Relaxed structures from a DFT study of P at the coincidence interface of Ir(111) with TiN(001)

They can include metastable forms and reference structures, such as a clean host or a free molecule. Learned potentials proposed many of the starting structures, and made any amorphous part.

A periodic cell (Ir95N44PTi44), relaxed in r2SCAN with the first 38 atoms held:
184
Lattice="-2.7187 9.4178 0 -10.8748 0 0 0.2571 1.3973 22.3014" pbc="T T T"
N -5.937 3.401 18.472
N -7.629 5.966 18.516
N -6.96 10.257 18.512
N -11.836 6.86 18.606
N -2.69 9.404 18.612
N -8.371 1.734 18.723
N -9.361 8.602 18.7
Ti -6.284 1.342 18.767
Ti -10.405 1.964 18.813
N -1.811 2.458 18.809
Ti -3.92 2.897 18.772
Ti -7.946 3.894 18.773
N -10.057 4.355 18.791
Ti -1.383 4.905 18.84
N -3.48 5.051 18.765
Ti -5.589 5.459 18.767
Ti -9.641 6.406 18.839
Ti -3.129 7.415 18.84
N -5.197 7.61 18.753
Ti -7.311 8.134 18.844
Ti -11.398 8.884 18.81
Ti -4.929 9.83 18.854
Ir -3.888 4.589 20.838
Ir -7.953 2.192 20.867
Ir -2.466 2.212 20.887
Ir -9.377 4.56 20.905
Ir -5.247 6.966 20.889
Ir -9.305 9.245 20.907
Ir -5.199 2.216 21.119
Ir -6.604 4.586 21.119
Ir -7.972 6.931 21.127
Ir -6.56 9.273 21.144
Ir -10.712 6.916 21.18
Ir -2.5 6.92 21.243
Ir -12.048 9.262 21.243
Ir -3.856 9.263 21.194
Ir -10.679 2.202 21.27
Ir -1.155 4.558 21.277
Ir -9.619 9.419 0.938
Ir -8.27 2.358 0.95
Ir -5.512 2.387 0.983
Ir -2.814 2.365 1.044
Ir -9.619 4.716 1.042
Ir -6.869 4.729 0.996
Ir -4.179 4.734 1.012
Ir -8.252 7.075 1.013
Ir -6.873 9.468 1.008
Ir -10.94 2.379 1.13
Ir -1.428 4.713 1.145
Ir -10.956 7.096 1.092
Ir -5.522 7.099 1.055
Ir -2.788 7.064 1.142
Ir -4.161 9.432 1.095
Ir -12.308 9.455 1.114
Ir -6.888 1.59 3.213
Ir -4.19 1.591 3.238
Ir -8.234 3.94 3.226
Ir -5.539 3.941 3.217
Ir -6.898 6.297 3.226
Ir -8.252 8.659 3.208
Ir -9.572 1.604 3.304
Ir -1.446 1.587 3.27
Ir -2.822 3.936 3.268
Ir -10.928 3.952 3.323
Ir -12.293 6.297 3.305
Ir -9.59 6.307 3.271
Ir -4.184 6.29 3.264
Ir -10.941 8.662 3.283
Ir -5.548 8.654 3.253
Ir -2.789 8.654 3.286
Ir -2.816 0.806 5.435
Ir -2.803 5.514 5.447
Ir -4.17 7.865 5.436
Ir -8.233 0.812 5.534
Ir -5.558 0.817 5.47
Ir -0.074 0.811 5.47
Ir -9.586 3.171 5.546
Ir -6.91 3.165 5.494
Ir -4.188 3.163 5.452
Ir -1.438 3.169 5.463
Ir -8.251 5.51 5.495
Ir -5.555 5.513 5.458
Ir -12.301 7.881 5.51
Ir -9.604 7.868 5.517
Ir -6.917 7.876 5.462
Ir -10.935 5.523 5.552
Ir -2.812 2.371 7.621
Ir -4.171 4.742 7.617
Ir -5.547 7.099 7.612
Ir -2.818 7.089 7.628
Ir -4.172 9.431 7.619
Ir -6.902 9.468 7.621
Ir -10.962 2.378 7.687
Ir -5.54 2.396 7.689
Ir -6.918 4.724 7.721
Ir -1.458 4.746 7.674
Ir -8.266 7.067 7.726
Ir -12.319 9.455 7.723
Ir -8.217 2.381 7.83
Ir -10.953 7.105 7.807
Ir -9.608 9.439 7.783
Ir -9.629 4.72 8.005
P -11.184 3.79 9.728
Ir -4.143 1.576 9.831
Ir -2.798 3.937 9.832
Ir -4.176 6.304 9.822
Ir -5.564 8.647 9.826
Ir -9.631 1.58 9.945
Ir -1.47 1.578 9.85
Ir -5.46 3.97 9.868
Ir -6.848 6.319 9.864
Ir -1.539 6.342 9.877
Ir -8.215 8.661 9.913
Ir -2.878 8.655 9.855
Ir -6.817 1.556 10.198
Ir -8.151 3.931 10.21
Ir -11.041 8.669 10.209
Ir -9.635 6.33 10.254
Ti -10.185 4.242 12.148
Ti -3.439 5.129 12.094
Ti -5.13 7.568 12.129
Ti -2.789 9.53 12.245
Ti -6.815 10.085 12.227
N -6.32 1.281 12.324
Ti -8.449 1.722 12.305
Ti -1.761 2.637 12.319
Ti -5.823 3.328 12.306
N -8.048 3.846 12.346
Ti -7.615 5.967 12.287
Ti -11.903 6.852 12.316
Ti -9.352 8.548 12.284
N -11.466 8.943 12.337
N -9.738 6.392 12.362
N -10.554 2.201 12.503
N -1.348 4.68 12.541
N -7.226 8.044 12.527
N -4.801 9.8 12.545
N -3.817 2.99 12.55
N -5.509 5.53 12.557
N -3.082 7.219 12.572
Ti -6.298 1.256 14.445
N -8.405 1.698 14.444
N -5.923 3.4 14.431
Ti -8.065 3.857 14.442
N -7.647 5.956 14.443
N -9.381 8.54 14.435
N -6.906 10.238 14.436
Ti -10.514 2.124 14.517
N -1.729 2.546 14.543
Ti -3.779 2.948 14.489
N -10.126 4.279 14.501
Ti -1.353 4.727 14.521
Ti -5.512 5.507 14.477
Ti -9.756 6.388 14.451
N -11.857 6.834 14.468
Ti -3.083 7.297 14.493
N -5.166 7.67 14.55
Ti -7.267 8.097 14.469
Ti -11.488 8.962 14.474
N -2.707 9.409 14.462
Ti -4.805 9.817 14.496
N -3.437 5.104 14.578
Ti -5.921 3.371 16.535
N -6.307 1.268 16.571
Ti -8.395 1.701 16.567
N -3.819 2.973 16.633
N -8.038 3.835 16.573
N -5.535 5.547 16.631
Ti -7.666 6.013 16.575
N -9.742 6.417 16.6
Ti -11.822 6.861 16.605
N -7.278 8.106 16.633
Ti -9.373 8.584 16.563
N -11.468 8.984 16.607
Ti -2.718 9.403 16.619
Ti -6.912 10.197 16.58
N -10.503 2.143 16.686
Ti -1.724 2.552 16.719
Ti -10.137 4.25 16.681
N -1.34 4.68 16.706
Ti -3.442 5.132 16.686
N -3.09 7.252 16.68
Ti -5.182 7.666 16.659
N -4.818 9.805 16.668

A periodic cell (Ir95N44PTi44), relaxed in r2SCAN with the first 38 atoms held:
184
Lattice="-2.7187 9.4178 0 -10.8748 0 0 0.2571 1.3973 22.3014" pbc="T T T"
N -5.937 3.401 18.472
N -7.629 5.966 18.516
N -6.96 10.257 18.512
N -11.836 6.86 18.606
N -2.69 9.404 18.612
N -8.371 1.734 18.723
N -9.361 8.602 18.7
Ti -6.284 1.342 18.767
Ti -10.405 1.964 18.813
N -1.811 2.458 18.809
Ti -3.92 2.897 18.772
Ti -7.946 3.894 18.773
N -10.057 4.355 18.791
Ti -1.383 4.905 18.84
N -3.48 5.051 18.765
Ti -5.589 5.459 18.767
Ti -9.641 6.406 18.839
Ti -3.129 7.415 18.84
N -5.197 7.61 18.753
Ti -7.311 8.134 18.844
Ti -11.398 8.884 18.81
Ti -4.929 9.83 18.854
Ir -3.888 4.589 20.838
Ir -7.953 2.192 20.867
Ir -2.466 2.212 20.887
Ir -9.377 4.56 20.905
Ir -5.247 6.966 20.889
Ir -9.305 9.245 20.907
Ir -5.199 2.216 21.119
Ir -6.604 4.586 21.119
Ir -7.972 6.931 21.127
Ir -6.56 9.273 21.144
Ir -10.712 6.916 21.18
Ir -2.5 6.92 21.243
Ir -12.048 9.262 21.243
Ir -3.856 9.263 21.194
Ir -10.679 2.202 21.27
Ir -1.155 4.558 21.277
Ir -8.268 2.355 0.942
Ir -9.616 9.417 0.931
Ir -5.511 2.385 0.98
Ir -2.816 2.364 1.035
Ir -9.617 4.715 1.036
Ir -6.865 4.728 0.985
Ir -4.179 4.733 1.004
Ir -8.25 7.076 1.009
Ir -5.521 7.098 1.044
Ir -6.874 9.468 1.004
Ir -10.939 2.377 1.117
Ir -1.43 4.711 1.133
Ir -10.95 7.097 1.082
Ir -2.78 7.062 1.13
Ir -4.17 9.43 1.086
Ir -12.306 9.455 1.112
Ir -6.88 1.588 3.209
Ir -4.187 1.588 3.234
Ir -8.23 3.937 3.209
Ir -5.534 3.939 3.208
Ir -6.888 6.298 3.205
Ir -4.188 6.291 3.247
Ir -8.251 8.657 3.206
Ir -5.546 8.653 3.249
Ir -9.57 1.592 3.281
Ir -1.446 1.585 3.256
Ir -2.82 3.932 3.254
Ir -10.927 3.951 3.299
Ir -12.301 6.301 3.281
Ir -9.586 6.304 3.256
Ir -10.937 8.66 3.276
Ir -2.79 8.65 3.268
Ir -10.945 0.812 5.45
Ir -2.815 0.802 5.428
Ir -4.185 3.158 5.444
Ir -8.253 5.503 5.447
Ir -5.543 5.525 5.438
Ir -2.795 5.515 5.423
Ir -4.169 7.862 5.422
Ir -8.223 0.82 5.526
Ir -5.555 0.807 5.479
Ir -9.587 3.172 5.482
Ir -6.905 3.161 5.472
Ir -1.43 3.172 5.451
Ir -10.943 5.518 5.502
Ir -9.598 7.843 5.524
Ir -12.304 7.889 5.484
Ir -6.921 7.869 5.461
Ir -10.972 2.366 7.62
Ir -2.802 2.366 7.619
Ir -6.803 4.727 7.643
Ir -4.136 4.741 7.611
Ir -1.457 4.746 7.616
Ir -5.538 7.113 7.606
Ir -2.816 7.091 7.619
Ir -4.164 9.437 7.603
Ir -6.899 9.453 7.624
Ir -5.546 2.379 7.7
Ir -11.03 7.132 7.712
Ir -12.317 9.471 7.686
Ir -8.269 2.501 7.799
Ir -8.405 6.887 7.814
Ir -9.598 9.421 7.783
P -9.133 4.705 8.463
Ir -4.103 1.571 9.831
Ir -1.402 1.599 9.822
Ir -2.74 3.942 9.825
Ir -10.92 3.971 9.791
Ir -12.359 6.285 9.846
Ir -4.149 6.295 9.822
Ir -5.527 8.642 9.811
Ir -2.833 8.66 9.841
Ir -9.625 1.547 9.902
Ir -5.422 3.945 9.868
Ir -6.791 6.307 9.881
Ir -8.184 8.645 9.901
Ir -6.757 1.542 10.232
Ir -11.005 8.656 10.179
Ir -9.511 6.353 10.341
Ir -8.15 3.84 10.362
Ti -1.748 2.662 12.107
Ti -3.433 5.117 12.103
Ti -5.123 7.561 12.117
N -6.323 1.279 12.335
Ti -8.462 1.705 12.299
Ti -5.834 3.346 12.304
Ti -10.22 4.234 12.319
Ti -7.59 5.993 12.33
Ti -11.912 6.877 12.279
Ti -9.35 8.563 12.285
N -11.463 8.952 12.335
Ti -2.791 9.551 12.272
Ti -6.794 10.09 12.259
N -9.769 6.39 12.421
N -8.026 3.835 12.452
N -7.215 8.047 12.53
N -4.794 9.825 12.536
N -10.563 2.205 12.566
N -3.802 3.002 12.563
N -1.364 4.691 12.595
N -5.508 5.529 12.571
N -3.076 7.217 12.572
N -5.909 3.398 14.445
N -9.38 8.549 14.441
N -6.899 10.245 14.437
Ti -6.302 1.271 14.45
N -8.406 1.696 14.464
Ti -3.749 2.927 14.48
Ti -8.064 3.855 14.466
N -10.136 4.284 14.536
Ti -1.361 4.746 14.549
Ti -5.497 5.501 14.495
N -7.644 5.963 14.464
Ti -9.761 6.406 14.465
N -11.859 6.838 14.48
Ti -3.088 7.307 14.494
Ti -7.259 8.115 14.482
Ti -11.487 8.957 14.487
N -2.707 9.408 14.467
Ti -4.797 9.824 14.504
Ti -10.532 2.117 14.55
N -1.73 2.544 14.6
N -3.44 5.11 14.594
N -5.159 7.678 14.554
Ti -5.926 3.375 16.543
N -6.305 1.269 16.574
Ti -8.393 1.688 16.584
N -3.816 2.974 16.639
N -8.034 3.831 16.589
N -5.536 5.549 16.637
Ti -7.657 6.034 16.583
N -9.742 6.426 16.61
Ti -11.826 6.879 16.617
N -7.275 8.11 16.637
Ti -9.37 8.588 16.571
N -11.467 8.987 16.616
Ti -2.724 9.407 16.622
Ti -6.907 10.198 16.581
N -10.506 2.144 16.703
Ti -1.719 2.558 16.747
Ti -10.137 4.251 16.689
N -1.344 4.681 16.724
Ti -3.439 5.129 16.694
N -3.088 7.254 16.682
Ti -5.18 7.663 16.663
N -4.818 9.809 16.674

A periodic cell (Ir95N44PTi44), relaxed in r2SCAN with the first 38 atoms held:
184
Lattice="-2.7187 9.4178 0 -10.8748 0 0 0.2571 1.3973 22.3014" pbc="T T T"
N -5.937 3.401 18.472
N -7.629 5.966 18.516
N -6.96 10.257 18.512
N -11.836 6.86 18.606
N -2.69 9.404 18.612
N -8.371 1.734 18.723
N -9.361 8.602 18.7
Ti -6.284 1.342 18.767
Ti -10.405 1.964 18.813
N -1.811 2.458 18.809
Ti -3.92 2.897 18.772
Ti -7.946 3.894 18.773
N -10.057 4.355 18.791
Ti -1.383 4.905 18.84
N -3.48 5.051 18.765
Ti -5.589 5.459 18.767
Ti -9.641 6.406 18.839
Ti -3.129 7.415 18.84
N -5.197 7.61 18.753
Ti -7.311 8.134 18.844
Ti -11.398 8.884 18.81
Ti -4.929 9.83 18.854
Ir -3.888 4.589 20.838
Ir -7.953 2.192 20.867
Ir -2.466 2.212 20.887
Ir -9.377 4.56 20.905
Ir -5.247 6.966 20.889
Ir -9.305 9.245 20.907
Ir -5.199 2.216 21.119
Ir -6.604 4.586 21.119
Ir -7.972 6.931 21.127
Ir -6.56 9.273 21.144
Ir -10.712 6.916 21.18
Ir -2.5 6.92 21.243
Ir -12.048 9.262 21.243
Ir -3.856 9.263 21.194
Ir -10.679 2.202 21.27
Ir -1.155 4.558 21.277
Ir -8.27 2.355 0.946
Ir -9.622 9.418 0.938
Ir -5.512 2.384 0.979
Ir -2.815 2.36 1.035
Ir -9.62 4.714 1.037
Ir -6.873 4.727 0.999
Ir -4.173 4.729 1.022
Ir -8.252 7.076 1.013
Ir -5.518 7.095 1.037
Ir -6.872 9.464 1.005
Ir -10.939 2.377 1.13
Ir -1.424 4.71 1.142
Ir -10.953 7.095 1.089
Ir -2.787 7.073 1.14
Ir -4.161 9.43 1.086
Ir -12.307 9.454 1.112
Ir -6.894 1.59 3.209
Ir -4.191 1.589 3.231
Ir -8.231 3.94 3.214
Ir -5.552 3.936 3.211
Ir -6.896 6.299 3.22
Ir -4.192 6.278 3.248
Ir -8.254 8.657 3.204
Ir -5.547 8.652 3.243
Ir -9.581 1.607 3.314
Ir -1.444 1.581 3.26
Ir -10.923 3.938 3.322
Ir -2.831 3.933 3.25
Ir -12.293 6.289 3.297
Ir -9.587 6.3 3.267
Ir -2.792 8.643 3.277
Ir -10.944 8.664 3.281
Ir -2.812 0.8 5.428
Ir -4.199 3.165 5.43
Ir -1.471 3.154 5.441
Ir -5.557 5.503 5.442
Ir -2.8 5.514 5.439
Ir -4.167 7.854 5.418
Ir -8.249 0.81 5.532
Ir -5.564 0.816 5.468
Ir -0.085 0.792 5.477
Ir -6.925 3.156 5.489
Ir -10.943 5.52 5.514
Ir -8.255 5.512 5.501
Ir -12.304 7.873 5.495
Ir -9.603 7.873 5.512
Ir -6.914 7.876 5.451
Ir -9.648 3.132 5.638
Ir -2.849 2.371 7.583
Ir -4.154 4.747 7.604
Ir -1.425 4.695 7.633
Ir -5.533 7.095 7.608
Ir -2.804 7.092 7.626
Ir -4.173 9.394 7.587
Ir -6.891 9.473 7.627
Ir -5.521 2.396 7.685
Ir -6.871 4.747 7.689
Ir -8.224 7.121 7.719
Ir -12.32 9.432 7.698
Ir -8.18 2.378 7.845
Ir -9.536 4.812 7.836
Ir -10.933 7.113 7.797
Ir -9.6 9.444 7.786
P -10.76 2.78 7.865
Ir -1.346 1.658 9.623
Ir -4.094 1.582 9.849
Ir -2.769 3.939 9.811
Ir -4.166 6.311 9.816
Ir -5.537 8.648 9.815
Ir -2.855 8.678 9.839
Ir -9.623 1.57 9.906
Ir -5.46 3.966 9.854
Ir -12.392 6.295 9.861
Ir -6.839 6.319 9.871
Ir -8.198 8.671 9.914
Ir -11.013 3.987 9.951
Ir -6.79 1.57 10.195
Ir -11.028 8.668 10.174
Ir -8.229 3.92 10.262
Ir -9.61 6.321 10.257
Ti -1.749 2.645 12.029
Ti -3.429 5.119 12.097
Ti -5.13 7.559 12.117
N -6.321 1.285 12.324
Ti -8.452 1.698 12.275
Ti -5.847 3.342 12.272
Ti -10.186 4.216 12.345
Ti -7.617 5.981 12.288
Ti -11.911 6.875 12.288
Ti -9.357 8.539 12.274
N -11.466 8.952 12.33
Ti -2.789 9.528 12.325
Ti -6.802 10.099 12.26
N -8.044 3.842 12.376
N -9.745 6.399 12.379
N -10.562 2.169 12.543
N -7.224 8.048 12.52
N -4.791 9.85 12.512
N -3.801 3.003 12.55
N -1.381 4.683 12.594
N -5.507 5.528 12.558
N -3.08 7.219 12.568
Ti -6.3 1.264 14.437
N -8.403 1.697 14.448
N -5.916 3.396 14.429
N -7.645 5.957 14.448
N -9.379 8.546 14.435
N -6.902 10.244 14.431
Ti -10.535 2.118 14.544
Ti -3.751 2.936 14.464
Ti -8.051 3.841 14.455
N -10.135 4.275 14.523
Ti -1.358 4.728 14.531
Ti -5.513 5.503 14.475
Ti -9.756 6.409 14.465
N -11.856 6.835 14.472
Ti -3.09 7.297 14.495
N -5.163 7.679 14.542
Ti -7.257 8.107 14.468
Ti -11.483 8.962 14.48
N -2.71 9.402 14.469
Ti -4.805 9.828 14.496
N -1.729 2.542 14.605
N -3.444 5.108 14.592
Ti -5.925 3.377 16.539
N -6.305 1.27 16.568
Ti -8.389 1.687 16.576
N -3.816 2.974 16.635
N -8.033 3.831 16.578
N -5.536 5.547 16.631
Ti -7.659 6.027 16.576
N -9.742 6.424 16.606
Ti -11.824 6.876 16.611
N -7.275 8.109 16.631
Ti -9.37 8.581 16.565
N -11.465 8.985 16.613
Ti -2.727 9.41 16.611
Ti -6.906 10.201 16.576
N -10.505 2.141 16.698
Ti -1.721 2.558 16.745
Ti -10.13 4.249 16.676
N -1.346 4.68 16.721
Ti -3.442 5.124 16.689
N -3.09 7.252 16.68
Ti -5.182 7.66 16.66
N -4.819 9.809 16.67

A periodic cell (Ir96N44PTi44), relaxed in r2SCAN with the first 38 atoms held:
185
Lattice="-2.7187 9.4178 0 -10.8748 0 0 0.2571 1.3973 22.3014" pbc="T T T"
N -5.937 3.401 18.472
N -7.629 5.966 18.516
N -6.96 10.257 18.512
N -11.836 6.86 18.606
N -2.69 9.404 18.612
N -8.371 1.734 18.723
N -9.361 8.602 18.7
Ti -6.284 1.342 18.767
Ti -10.405 1.964 18.813
N -1.811 2.458 18.809
Ti -3.92 2.897 18.772
Ti -7.946 3.894 18.773
N -10.057 4.355 18.791
Ti -1.383 4.905 18.84
N -3.48 5.051 18.765
Ti -5.589 5.459 18.767
Ti -9.641 6.406 18.839
Ti -3.129 7.415 18.84
N -5.197 7.61 18.753
Ti -7.311 8.134 18.844
Ti -11.398 8.884 18.81
Ti -4.929 9.83 18.854
Ir -3.888 4.589 20.838
Ir -7.953 2.192 20.867
Ir -2.466 2.212 20.887
Ir -9.377 4.56 20.905
Ir -5.247 6.966 20.889
Ir -9.305 9.245 20.907
Ir -5.199 2.216 21.119
Ir -6.604 4.586 21.119
Ir -7.972 6.931 21.127
Ir -6.56 9.273 21.144
Ir -10.712 6.916 21.18
Ir -2.5 6.92 21.243
Ir -12.048 9.262 21.243
Ir -3.856 9.263 21.194
Ir -10.679 2.202 21.27
Ir -1.155 4.558 21.277
Ir -8.254 2.355 0.941
Ir -9.603 9.412 0.925
Ir -5.488 2.388 0.964
Ir -2.795 2.359 1.036
Ir -9.603 4.707 1.025
Ir -6.85 4.728 0.981
Ir -4.164 4.73 1.002
Ir -8.235 7.071 1.005
Ir -5.503 7.096 1.036
Ir -6.852 9.466 0.991
Ir -10.929 2.372 1.115
Ir -1.413 4.712 1.13
Ir -10.939 7.092 1.072
Ir -2.775 7.061 1.125
Ir -4.147 9.429 1.081
Ir -12.293 9.453 1.093
Ir -6.86 1.588 3.172
Ir -4.162 1.586 3.211
Ir -8.206 3.938 3.207
Ir -5.513 3.932 3.199
Ir -2.803 3.929 3.245
Ir -9.563 6.292 3.239
Ir -6.865 6.29 3.202
Ir -4.163 6.279 3.247
Ir -5.521 8.642 3.238
Ir -10.921 8.656 3.246
Ir -8.221 8.652 3.185
Ir -9.548 1.597 3.273
Ir -1.426 1.579 3.252
Ir -10.906 3.94 3.295
Ir -12.274 6.285 3.28
Ir -2.768 8.643 3.26
Ir -10.92 0.812 5.446
Ir -5.498 0.806 5.412
Ir -2.786 0.797 5.423
Ir -4.149 3.148 5.431
Ir -1.413 3.152 5.441
Ir -5.519 5.497 5.433
Ir -2.77 5.501 5.428
Ir -9.561 7.865 5.437
Ir -6.877 7.876 5.441
Ir -4.133 7.859 5.408
Ir -8.218 0.804 5.458
Ir -6.865 3.142 5.46
Ir -9.55 3.157 5.501
Ir -10.902 5.503 5.49
Ir -8.222 5.489 5.47
Ir -12.278 7.884 5.462
Ir -10.922 2.384 7.642
Ir -2.77 2.36 7.609
Ir -4.127 4.719 7.597
Ir -1.41 4.717 7.637
Ir -5.491 7.082 7.584
Ir -2.77 7.072 7.611
Ir -4.125 9.416 7.578
Ir -9.558 9.567 7.62
Ir -5.472 2.372 7.662
Ir -6.842 4.698 7.67
Ir -8.148 7.034 7.662
Ir -10.986 7.053 7.661
Ir -12.278 9.44 7.724
Ir -6.864 9.431 7.678
Ir -8.197 2.388 7.794
Ir -9.536 4.732 7.84
P -9.589 8.034 9.219
Ir -4.076 1.568 9.838
Ir -1.396 1.563 9.81
Ir -5.429 3.89 9.844
Ir -2.747 3.907 9.836
Ir -4.133 6.25 9.82
Ir -5.396 8.586 9.763
Ir -2.887 8.623 9.816
Ir -9.631 1.582 9.889
Ir -10.998 3.884 9.879
Ir -12.373 6.244 9.855
Ir -6.759 6.2 9.866
Ir -8.17 3.832 10.241
Ir -6.762 1.424 10.261
Ir -9.593 6.082 10.396
Ir -7.816 8.584 10.443
Ir -11.299 8.7 10.456
Ti -1.754 2.657 12.111
Ti -3.453 5.083 12.103
Ti -5.092 7.533 12.146
Ti -8.475 1.768 12.303
Ti -5.898 3.37 12.293
Ti -7.63 5.936 12.293
Ti -4.074 0.816 12.379
N -6.379 1.319 12.375
N -8.048 3.842 12.389
Ti -10.231 4.205 12.397
Ti -11.969 6.802 12.363
N -7.282 8.122 12.414
Ti -2.804 9.583 12.354
N -9.775 6.404 12.464
Ti -9.454 8.548 12.487
N -11.515 8.979 12.465
N -4.822 9.869 12.546
N -10.58 2.191 12.588
N -3.818 2.981 12.573
N -1.4 4.698 12.622
N -5.522 5.523 12.562
N -3.096 7.193 12.583
N -5.933 3.408 14.444
N -7.656 5.971 14.448
Ti -6.325 1.296 14.465
N -8.426 1.717 14.488
Ti -3.776 2.97 14.507
Ti -8.059 3.862 14.503
N -10.153 4.279 14.548
Ti -5.529 5.512 14.492
Ti -9.771 6.386 14.502
N -11.881 6.828 14.512
Ti -3.125 7.293 14.529
N -5.187 7.681 14.517
Ti -7.263 8.09 14.459
N -9.4 8.552 14.494
Ti -11.538 8.972 14.515
N -2.736 9.414 14.486
Ti -4.807 9.835 14.532
N -6.923 10.263 14.463
Ti -10.548 2.132 14.587
N -1.744 2.555 14.621
Ti -1.377 4.721 14.582
N -3.463 5.106 14.606
Ti -5.938 3.382 16.547
N -6.318 1.276 16.584
Ti -8.399 1.703 16.607
N -3.824 2.978 16.648
N -8.039 3.836 16.601
N -5.547 5.551 16.638
Ti -7.658 6.025 16.584
N -9.748 6.422 16.625
Ti -11.85 6.869 16.63
N -7.283 8.114 16.607
Ti -9.379 8.585 16.565
N -11.479 8.989 16.632
Ti -2.74 9.41 16.623
Ti -6.909 10.199 16.576
N -10.514 2.147 16.718
Ti -10.135 4.257 16.691
N -1.358 4.683 16.738
Ti -3.454 5.13 16.703
N -3.1 7.253 16.689
Ti -5.195 7.66 16.66
N -4.83 9.81 16.681
Ti -1.731 2.564 16.758

A slab (Ir96N44PTi44), relaxed in r2SCAN with the first 38 atoms held:
185
Lattice="-2.7187 9.4178 0 -10.8748 0 0 0 0 32.82" pbc="T T F"
N -5.937 3.401 12.62
N -4.242 0.839 12.66
N -7.629 5.966 12.664
N -11.836 6.86 12.755
N -9.361 8.602 12.848
N -13.565 9.404 12.761
Ti -6.284 1.342 12.916
N -8.371 1.734 12.872
Ti -3.92 2.897 12.92
Ti -7.946 3.894 12.921
N -10.057 4.355 12.94
N -3.48 5.051 12.913
Ti -5.589 5.459 12.915
N -5.197 7.61 12.901
Ti -2.211 0.412 13.002
Ti -10.405 1.964 12.961
N -1.811 2.458 12.957
Ti -12.258 4.905 12.988
Ti -9.641 6.406 12.987
Ti -3.129 7.415 12.988
Ti -7.311 8.134 12.992
Ti -11.398 8.884 12.959
Ir -7.953 2.192 15.015
Ir -2.466 2.212 15.036
Ir -3.888 4.589 14.987
Ir -5.247 6.966 15.037
Ir -9.377 4.56 15.053
Ir -9.305 9.245 15.056
Ir -5.199 2.216 15.267
Ir -6.604 4.586 15.267
Ir -10.712 6.916 15.329
Ir -7.972 6.931 15.275
Ir -6.56 9.273 15.293
Ir -3.856 9.263 15.343
Ir -10.679 2.202 15.418
Ir -12.03 4.558 15.425
Ir -2.5 6.92 15.391
Ir -12.048 9.262 15.391
N -2.087 0.414 6.53
N -6.296 1.271 6.501
N -10.503 2.131 6.548
N -3.81 2.981 6.517
N -8.035 3.839 6.512
N -5.548 5.546 6.508
N -9.761 6.403 6.523
N -3.079 7.259 6.536
N -7.28 8.116 6.505
N -11.49 8.977 6.527
Ti -5.921 3.41 6.642
N -12.223 4.689 6.552
Ti -7.662 5.971 6.65
Ti -4.182 0.846 6.651
Ti -8.407 1.703 6.686
Ti -1.714 2.558 6.71
Ti -10.137 4.263 6.706
Ti -3.439 5.115 6.698
Ti -11.859 6.83 6.687
Ti -5.176 7.681 6.682
Ti -9.388 8.549 6.671
Ti -13.587 9.407 6.689
N -4.193 0.84 8.609
Ti -6.3 1.263 8.638
N -5.923 3.409 8.591
Ti -8.03 3.842 8.649
Ti -5.545 5.554 8.646
N -7.653 5.977 8.61
N -11.856 6.835 8.648
Ti -7.28 8.116 8.639
N -9.382 8.544 8.644
Ti -2.094 0.406 8.669
N -8.4 1.697 8.658
Ti -10.502 2.127 8.705
N -1.719 2.551 8.703
Ti -3.815 2.979 8.654
N -10.13 4.268 8.692
Ti -12.226 4.69 8.708
N -3.447 5.122 8.681
Ti -9.752 6.413 8.662
Ti -3.083 7.263 8.682
N -5.182 7.691 8.662
Ti -11.484 8.974 8.673
N -13.585 9.401 8.65
Ti -4.189 0.824 10.708
Ti -8.388 1.712 10.732
Ti -5.922 3.411 10.676
Ti -7.657 5.993 10.71
Ti -11.842 6.849 10.745
Ti -9.366 8.563 10.72
Ti -2.724 9.399 10.749
N -2.099 0.399 10.814
N -6.306 1.267 10.756
N -10.501 2.133 10.847
Ti -1.73 2.543 10.841
N -3.815 2.977 10.778
N -8.036 3.838 10.771
Ti -10.124 4.277 10.81
Ti -3.45 5.105 10.776
N -5.542 5.547 10.768
N -9.746 6.417 10.8
N -3.091 7.261 10.819
Ti -5.192 7.665 10.751
N -7.281 8.115 10.781
N -11.469 8.98 10.799
N -12.222 4.689 10.858
Ir -6.646 1.391 17.388
Ir -8.014 3.749 17.4
Ir -5.255 3.78 17.436
Ir -6.613 6.12 17.45
Ir -3.897 1.443 17.459
Ir -1.194 1.409 17.543
Ir -2.563 3.759 17.487
Ir -9.366 6.104 17.482
Ir -3.926 6.13 17.465
Ir -10.705 8.485 17.536
Ir -7.993 8.466 17.469
Ir -5.26 8.493 17.499
Ir -9.339 1.423 17.556
Ir -10.691 3.767 17.575
Ir -12.055 6.107 17.587
Ir -2.542 8.46 17.584
Ir -10.699 0.631 19.734
Ir -7.969 0.634 19.716
Ir -5.268 0.632 19.657
Ir -2.564 0.632 19.711
Ir -9.325 2.989 19.738
Ir -6.625 2.98 19.651
Ir -3.922 2.986 19.693
Ir -1.199 2.983 19.715
Ir -10.685 5.337 19.749
Ir -7.978 5.332 19.666
Ir -5.275 5.332 19.679
Ir -2.567 5.331 19.714
Ir -12.046 7.688 19.742
Ir -9.332 7.69 19.701
Ir -6.63 7.691 19.674
Ir -3.926 7.683 19.72
Ir -10.707 2.202 21.937
Ir -7.976 2.195 21.93
Ir -5.273 2.2 21.923
Ir -2.551 2.2 21.925
Ir -6.625 4.548 21.926
Ir -12.066 4.557 21.941
Ir -9.336 4.55 21.943
Ir -3.915 4.555 21.926
Ir -7.979 6.902 21.932
Ir -5.272 6.908 21.916
Ir -2.551 6.905 21.932
Ir -12.063 9.27 21.941
Ir -9.336 9.259 21.928
Ir -6.629 9.267 21.916
Ir -3.91 9.258 21.938
Ir -10.701 6.912 21.951
Ir -9.342 1.416 24.142
Ir -6.625 1.406 24.137
Ir -3.916 1.411 24.13
Ir -1.194 1.419 24.132
Ir -10.696 3.777 24.146
Ir -7.991 3.773 24.15
Ir -5.275 3.766 24.134
Ir -2.552 3.772 24.132
Ir -12.054 6.125 24.147
Ir -9.34 6.12 24.144
Ir -6.64 6.12 24.137
Ir -3.916 6.119 24.141
Ir -7.986 8.461 24.137
Ir -5.281 8.471 24.129
Ir -2.547 8.472 24.131
Ir -10.696 8.464 24.15
Ir -10.718 0.628 26.302
Ir -7.987 0.632 26.314
Ir -5.26 0.628 26.309
Ir -2.551 0.63 26.299
Ir -9.349 2.946 26.307
Ir -6.62 2.974 26.316
Ir -3.912 2.974 26.302
Ir -1.203 2.978 26.307
Ir -5.264 5.324 26.309
Ir -2.559 5.341 26.309
Ir -12.101 7.711 26.303
Ir -6.598 7.697 26.302
Ir -3.915 7.694 26.302
Ir -10.77 5.304 26.398
Ir -7.929 5.299 26.403
Ir -9.343 7.757 26.401
P -9.351 6.118 28.002
